DFT results

NbN (Fm-3m), in biaxial tension in (111), equal strains in the plane, free along its normal; r²SCAN (remark: in r2SCAN the structure is unstable, or nearly so, even before it's strained); strain energy (at 12% biaxial strain): 322.7 meV/atom; strain energy (at 12.9% biaxial strain): 364.4 meV/atom; strain energy (at 14% biaxial strain): 412.7 meV/atom; strain energy (at 16% biaxial strain): 486.4 meV/atom
CoSi (P2_13), B20 structure, tension along [111], transverse stresses relaxed; r²SCAN; strain energy (at 15% tensile strain): 171.0 meV/atom; strain energy (at 17.5% tensile strain): 217.8 meV/atom; strain energy (at 20% tensile strain): 266.2 meV/atom; strain energy (at 22.5% tensile strain): 315.3 meV/atom; strain energy (at 25% tensile strain): 364.3 meV/atom; strain energy (at 27.5% tensile strain): 412.6 meV/atom
PdSi (Pnma), MnP-type, b < a < c, (010)[100] shear, all other stress components relaxed; r²SCAN; strain energy (at 1.4% shear strain): 0.7 meV/atom; strain energy (at 3.5% shear strain): 4.6 meV/atom; strain energy (at 7% shear strain): 17.8 meV/atom; strain energy (at 10.5% shear strain): 38.0 meV/atom; strain energy (at 14% shear strain): 63.3 meV/atom; strain energy (at 17.5% shear strain): 90.7 meV/atom
VN (Fm-3m), tensile axis ∥ [110], all other σij = 0; r²SCAN (remark: in r2SCAN the structure is unstable, or nearly so, even before it's strained); strain energy (at 15% tensile strain): 138.3 meV/atom; strain energy (at 17.5% tensile strain): 180.9 meV/atom; strain energy (at 20% tensile strain): 229.4 meV/atom; strain energy (at 22.5% tensile strain): 282.9 meV/atom; strain energy (at 25% tensile strain): 340.4 meV/atom; strain energy (at 27.5% tensile strain): 401.1 meV/atom